Computed values

Task: estimate the PBEsol result for fluorite-type PtSn2 (space group Fm-3m).
Answer: density of states within about 0.2 eV of the Fermi level 0.348 states/eV per atom, mean Fermi velocity 8.784 10⁵ m/s, Drude plasma energy (mean over directions) 5.859 eV and resistivity times mean free path, ρλ (mean over directions) 13.97 10⁻¹⁶ Ω m²

Q: What does PBEsol give for IrSi (space group P4/nmm)?
A: The density of states within about 0.2 eV of the Fermi level is 0.670 states/eV per atom.

Q: What does r2SCAN give for orthorhombic Ca₂CoPtN₂ (space group Pmmm, orthorhombic)?
A: The volume is 15.6 Å³ per atom.

Q: What does MACE-MPA-0 (machine-learned potential) give for tetragonal AlLa₂ (space group P4/mmm, tetragonal)?
A: The bulk modulus is 41 GPa.

Q: What does RPA@r²SCAN give for TaPt (space group Pmma)?
A: The formation energy is -0.66 eV per atom.

Task: estimate the B1WC result for orthorhombic InGa₃P₃As (space group Amm2, orthorhombic) (ε_[001] = -0.5%, uniaxial).
Answer: calculated smallest direct gap 1.810 eV

Task: estimate the HSE06+BSE result for orthorhombic RbKScF₅ (space group Pmmm, orthorhombic).
Answer: binding energy of the lowest direct exciton 3.440 eV, energy of the lowest bright exciton 5.656 eV and refractive index at 589 nm with excitons 1.502

Q: What does r2SCAN give for TaAgCu2 (space group P4/mmm)?
A: The density of states within about 0.2 eV of the Fermi level is 0.623 states/eV per atom, the mean Fermi velocity is 5.045 10⁵ m/s, the Drude plasma energy (mean over directions) is 5.881 eV, the Drude plasma energy (in the basal plane) is 6.379 eV, the Drude plasma energy (along c) is 4.731 eV and the resistivity times mean free path, ρλ (mean over directions) is 8.576 10⁻¹⁶ Ω m².

Task: estimate the r2SCAN result for tetragonal Ti₂WAl (space group P4/mmm, tetragonal).
Answer: density of states within about 0.4 eV of the Fermi level 0.604 states/eV per atom

Task: estimate the HSE06 result for orthorhombic HfTaWMo (space group Cmm2, orthorhombic) (same cell size and shape as TiTaWMo).
Answer: density of states within about 0.2 eV of the Fermi level 0.699 states/eV per atom and mean Fermi velocity 5.634 10⁵ m/s

Task: estimate the PBEsol result for CaSr2As2 (space group P-3m1).
Answer: mean electron effective mass 0.40 electron masses

Q: What does HSE06 give for trigonal GeBi₄Te₇ (space group P-3m1, trigonal) (-3% biaxial strain parallel to (0001), zero out-of-plane strain)?
A: The calculated band gap is 0.71 eV.
In the lab, unstrained GeBi4Te7 (P-3m1) shows a band gap of 0.21 eV (electrical resistivity).